GaCu5 [P-62m], (0001)-oriented surface by learned potential, on a structure that it relaxed and DFT didn't → MLIP adsorption energy of H (MLIP-relaxed structure, no DFT relaxation) -0.32 eV, ML-potential ΔE_ads(CH3) on the ML-relaxed, not DFT-relaxed, structure 0.78 eV, MLIP adsorption energy of H relative to that of CH3 (MLIP-relaxed structure, no DFT relaxation) -1.10 eV